* atomic H on Ni(111): RPBE//rev-vdW-DF2 (remark: the same calculation in rev-vdW-DF2 missed its lab check) E<sub>form</sub> (ref. H<sub>2</sub>(g)) -0.38 eV
* gaseous HfCl4(OMe2), name: tetrachloro(dimethyl ether)hafnium: PBE0-D3(BJ)//ωB97X-D3(BJ) (remark: not checked against measurements) vertical ionisation energy (VIE) 10.52 eV, adiabatic ionisation potential (AIP) 9.63 eV, vertical electron affinity 0.34 eV, EA_ad 0.69 eV, anion VDE 1.50 eV
* Si nitride Si-N scission by H<sub>3</sub>PO<sub>4</sub> (Si(NHSiH<sub>3</sub>)<sub>2</sub>F-NHSiH<sub>3</sub> cluster, aqueous phase), plus 3 explicit H2O, etchant conc. 1 M, proceeding associatively: LC-ωPBE-D3(BJ)/SMD//B3LYP-D4 (remark: this method missed its lab check; ωB97M-V's Si-N barriers are far below those from measured etch rates) effective activation Gibbs energy at 25 °C (maximum rise above the lowest preceding minimum, reactants included) 41.3 kJ/mol, log10 of the Eyring rate constant per bond (s⁻¹) at 25 °C and 1 M etchant 5.6
* Ti2N in P42/mnm, interstitial C, another low site, C next to 6 Ti, 1.78 Å from the nearest ideal Ti site: RPBE on rescaled r2SCAN geometries (remark: not checked against measurements; the lowest interstitial has a host atom off its site, which may take a high barrier to reach) relative energy (above r2SCAN's most stable site, which has C next to 6 Ti, host N displaced off the lattice sites; without zero-point energy) 0.07 eV
* gaseous SnMe2I⁺, cation of: iododimethyltin: ωB97M-V//ωB97X-D3(BJ) GS spin multiplicity 1
* amorphous indium gallium zinc oxide with an atomic ratio of In:Ga:Zn = 3:1:1, In atom (bonded to 5 O; 3.76 Å from the defect) at interstitial H (charge -1; as H on metal; nearest metals In at 1.8 Å, Ga at 1.8 Å, In at 3.1 Å, Ga at 3.1 Å and In at 3.4 Å): HSE06 on r2SCAN geometries (remark: such values missed their lab check, which had only other elements; a learned potential made the glass; usually not the lowest form at this charge) ¹¹⁵In C_Q 190 MHz
* a free-standing (011) film of 8 cation layers cut from polar orthorhombic (Pca21) Hf0.5Zr0.5O2, polar axis c, Hf and Zr in alternate planes, with 2 H2O taken up on each face per 37 Å² cell: r2SCAN+rVV10 (remark: not checked against measurements; it may have no barrier to the lower form; only metastable) ⟨d<sub>M</sub>–O⟩ for μ_3-O at the positive polar surface 2.11 angstrom, mean QTAIM charge of O with 3 nearest-neighbour cations at the polarisation's positive face -1.31 e, average cation–OH bond length for 1-fold coordinated OH on the positive polar surface 2.07 angstrom, mean Bader charge on OH bonded to 1 cation at the positive polar face -0.70 e, average cation–OH bond length for 2-fold coordinated OH on the positive polar surface 2.21 angstrom, average QTAIM charge of OH with 2 cation neighbors at the surface with positive polarization charge -0.72 e
* amorphous SiO<sub>2</sub> with 4.1 OH/nm², reaction O-H* + Ru(acac)2(CO)2 → O-Ru(acac)(CO)2* + Hacac (Ru(acac)2(CO)2 = bis(acetylacetonato)dicarbonylruthenium), 10 Pa gas pressure, 1.45 nm² cell: transition-state theory on HSE06-D3(BJ)//r2SCAN+rVV10 (remark: r2SCAN+rVV10 missed its lab check on sticking probabilities; an approximate top, which may be no true saddle; crowded by its periodic images; one patch of a glass that a learned potential made; the product can fall back, so it assumes a further step that takes 1 s; the saddle may be that of another motion; the slab has a lower form) log10(net TOF / s⁻¹) at 150 °C, without competing reactions -6.4, log10(net TOF / s⁻¹) at 250 °C, without competing reactions -5.8, log10(net TOF / s⁻¹) at 350 °C, without competing reactions -4.6, log10(net TOF / s⁻¹) at 450 °C, without competing reactions -3.8